When FeWN2 [P63/mmc] is calculated with r2SCAN, the magnetic moment is 0.00 μ_B/atom.